Simulation summary

Formula	System	Method	Remark	Electric quadrupole coupling constant C_Q of the O-17 nucleus [MHz]	Quadrupole asymmetry parameter η
a-InGaZnO<sub>4</sub> obtained at a quenching rate of 270 K ps⁻¹	O atom (bonded to 1 In, 2 Ga and 1 Zn; 3.40 Å from the defect) at interstitial H (charge +1; as a hydroxyl; nearest metals Ga at 2.4 Å, Zn at 2.5 Å, Zn at 2.6 Å, In at 2.9 Å and Zn at 2.9 Å)	r²SCAN	such values missed their lab check; a learned potential made the glass; includes a lasting rearrangement of the glass	-1.90	0.65